a layer of atomic N on the Pt(111) surface, 10.6 N atoms/nm²
functional: RPBE on rescaled rev-vdW-DF2 geometries
remark: the same calculation in rev-vdW-DF2 missed its lab check on pure metals; metastable, as a structure with two adatoms bonded lies lower
mean adsorption energy per N atom (N taken from gaseous NH3 minus 3/2 H2, negative if exothermic): 2.23 eV

layer of N adatoms on Cu(111), 9.9 N/nm²
functional: BEEF-vdW on rescaled rev-vdW-DF2 geometries
remark: the same calculation in rev-vdW-DF2 missed its lab check on pure metals; the layer reconstructs the surface, and other reconstructions may be lower; metastable, as a structure with two adatoms bonded lies lower
mean adsorption energy per N atom (N taken from gaseous NH3 minus 3/2 H2, negative if exothermic): 2.85 eV

layer of N adatoms on Ru(10-11), 4.5 N/nm²
functional: RPBE on rescaled rev-vdW-DF2 geometries
remark: the same calculation in rev-vdW-DF2 missed its lab check on pure metals
mean adsorption energy per N atom (N taken from gaseous NH3 minus 3/2 H2, negative if exothermic): 0.25 eV